NbBiO4 [P-4m2]
functional: PET-OMAD-S (machine-learned potential)
lowest optical phonon at the zone centre (negative if imaginary): -172.9 cm⁻¹

SnGeTe2, sheet
functional: PET-MAD-S 1.6 (machine-learned potential)
remark: doubtful: it relaxed to a cell whose proportions differ from the given one's by over 8%
lowest optical phonon at the zone centre (negative if imaginary): 48.25 cm⁻¹

GaAl2 [P-3m1]
functional: PET-OMAD-S (machine-learned potential)
lowest optical phonon at the zone centre (negative if imaginary): 82.82 cm⁻¹

Pb2TeS [R-3m], +1.5% biaxial strain parallel to (0001)
functional: PET-OMat-S (machine-learned potential)
lowest optical phonon at the zone centre (negative if imaginary): -29.70 cm⁻¹

Si [Ia-3], pressure: 3 GPa
functional: SCC-DFTB (tight binding)
lowest optical phonon at the zone centre (negative if imaginary): 167.1 cm⁻¹

Ti2CdPb [Pmmm]
functional: PBE
lowest optical phonon at the zone centre (negative if imaginary): 66.28 cm⁻¹

ZnMgO2 [P3m1], strained +3% in shear between [1-100] and [11-20]
functional: rigid-ion Morse (force field)
lowest optical phonon at the zone centre (negative if imaginary): 131.7 cm⁻¹

AlYO3 [R-3c]
functional: PBEsol
remark: doubtful
lowest optical phonon at the zone centre (negative if imaginary): 12.42 cm⁻¹

In3PAs2 [Imm2]
functional: PBEsol
lowest optical phonon at the zone centre (negative if imaginary): 48.42 cm⁻¹

TiS2 [P-3m1]
functional: LDA
lowest optical phonon at the zone centre (negative if imaginary): 177.8 cm⁻¹

YCrO3 [R3c]
functional: SevenNet-0 (machine-learned potential)
lowest optical phonon at the zone centre (negative if imaginary): 114.3 cm⁻¹

LiZnN [F-43m], +0.8% biaxial strain in the (110) plane
functional: PBE+D3
lowest optical phonon at the zone centre (negative if imaginary): 345.6 cm⁻¹

RhAl2 [P4/mmm], strained +6.75% in shear between [100] and [001]
functional: PBE
lowest optical phonon at the zone centre (negative if imaginary): 156.9 cm⁻¹

B2 RuAl [Pm-3m], +1.6% uniaxial strain along [001]
functional: revPBE
lowest optical phonon at the zone centre (negative if imaginary): 299.6 cm⁻¹

BiTiLa2O6 [P4/mmm]
functional: SevenNet-0 (machine-learned potential)
lowest optical phonon at the zone centre (negative if imaginary): -269.1 cm⁻¹

löllingite-type RuAs2
functional: PBEsol
lowest optical phonon at the zone centre (negative if imaginary): 128.6 cm⁻¹

ZrTa [P-3m1]
functional: EAM (force field)
remark: doubtful: it relaxed to a cell whose proportions differ from the given one's by over 8%
lowest optical phonon at the zone centre (negative if imaginary): 46.03 cm⁻¹

NiIn2Co [P4/mmm]
functional: MACE-MPA-0 (machine-learned potential)
lowest optical phonon at the zone centre (negative if imaginary): 79.18 cm⁻¹

TiSiC2 [R3m], +1.5% (0001) biaxial strain, out-of-plane dimension fixed
functional: PET-OMat-S+D3(BJ) (machine-learned potential)
lowest optical phonon at the zone centre (negative if imaginary): 154.7 cm⁻¹

half-Heusler BiPdY, under uniaxial strain of +2% in the [110] direction
functional: PET-MAD-S 1.6 (machine-learned potential)
lowest optical phonon at the zone centre (negative if imaginary): 119.8 cm⁻¹

AuPt [P-6m2], +2.25% (0001) biaxial strain, out-of-plane dimension fixed
functional: PET-OMAD-S (machine-learned potential)
lowest optical phonon at the zone centre (negative if imaginary): 21.54 cm⁻¹

Ti2ZrCa3O9 [P4/mmm]
functional: rigid-ion Morse (force field)
lowest optical phonon at the zone centre (negative if imaginary): 30.30 cm⁻¹

1T-HfSe2 [P-3m1]
functional: LDA
lowest optical phonon at the zone centre (negative if imaginary): 96.22 cm⁻¹

bulk Janus 3R-MoSSe, under uniaxial strain of +1% in the [11-20] direction
functional: PBE+D3(BJ)
lowest optical phonon at the zone centre (negative if imaginary): 205.2 cm⁻¹
mean electronic relative permittivity: 14.17
long-wavelength refractive index (mean over directions): 3.764

LaTeCl [P4/nmm], under uniaxial strain of -3.6% in the [110] direction
functional: PBEsol
lowest optical phonon at the zone centre (negative if imaginary): 60.78 cm⁻¹

ZnCaO2 [C2/m]
functional: MACE-MPA-0 (machine-learned potential)
lowest optical phonon at the zone centre (negative if imaginary): -91.66 cm⁻¹

Ga4Na [I4/mmm], -3.6% biaxial strain parallel to (001)
functional: MACE-MPA-0 (machine-learned potential)
lowest optical phonon at the zone centre (negative if imaginary): 52.44 cm⁻¹

AgSbSeTe [P3m1]
functional: SevenNet-l3i5 (machine-learned potential)
lowest optical phonon at the zone centre (negative if imaginary): 38.62 cm⁻¹

Sr2BaGe3O9 [P4/mmm]
functional: MACE-MPA-0 (machine-learned potential)
lowest optical phonon at the zone centre (negative if imaginary): 101.9 cm⁻¹

WTiO5 [I4mm]
functional: PET-MAD-S 1.6 (machine-learned potential)
lowest optical phonon at the zone centre (negative if imaginary): -176.6 cm⁻¹

tetragonal TiBaO3 [P4mm], under uniaxial strain of +1% in the [001] direction
functional: PW91
lowest optical phonon at the zone centre (negative if imaginary): -113.5 cm⁻¹

Cd2HgSeTe2 [P3m1]
functional: Stillinger-Weber (force field)
lowest optical phonon at the zone centre (negative if imaginary): 40.24 cm⁻¹